First-principles data

- zinc-blende GaP [F-43m], Re on Ga's site: DFT (r2SCAN) rhenium Bader net charge at a total defect charge of +1 0.65 e, rhenium Bader net charge at a total defect charge of 0 0.55 e, rhenium Bader net charge at a total defect charge of -1 0.45 e, rhenium Bader net charge at a total defect charge of -2 0.34 e